First-principles data

vdW-DF-cx run on ordered AgBr0.5Cl0.5 in No. 166 finished: E_form = -0.38 eV per atom
PBEsol run on Os2SiV2W in No. 123 finished: E_form = -0.32 eV per atom
r²SCAN+rVV10 run on (H3O)Ge2H2Br in P3m1 finished: E_form = -0.37 eV per atom
r²SCAN run on CaNa2O7Ta2 in No. 139 finished: E_form = -2.92 eV per atom
r²SCAN+rVV10 run on I3IrLuY2 in No. 11 finished: E_form = -1.29 eV per atom
r²SCAN run on BBeRh in No. 31 finished: E_form = -0.30 eV per atom
r²SCAN run on MgSn4Te5 in No. 156 finished: E_form = -0.40 eV per atom
r²SCAN+rVV10 run on NaLiI3 in C2/m finished: E_form = -1.11 eV per atom